With HISS, we obtain for self-trapped holes (a peroxide at charge +2) in amorphous InGaZnO4 of low density (5.53 g/cm³) (on atoms within a few Å of an O site at the top of the valence band, originally bonded to Ga at 1.82 Å, Zn at 2.03 Å, In at 2.05 Å) (remark: a learned potential made the glass; not checked against measurements, and a related check on crystals missed; one site in one model) a transition level (0/2+) below E_c of 2.08 eV and a transition level (0/2+) above E_v of 1.42 eV.